[r2SCAN+rVV10] amorphous SiO2 with 4.1 OH per nm², tetrakis(dimethylamido)zirconium adsorbed on a full inhibitor layer of acetic acid (bound by AcOH + OH* → C2H3O2* + H2O; 3.4 per nm²), 1.45 nm² cell (remark: one patch of a glass that a learned potential made; the slab has a lower form): shortest Zr–O distance between the molecule and an inhibitor (Zr in the molecule, O in the inhibitor) = 2.38 Å, vertical position of the precursor's Zr atom relative to the topmost non-hydrogen atom of the unperturbed layer, positive above = 0.3 Å, net molecular charge in the adsorbed state (Bader partitioning) = 0.05 e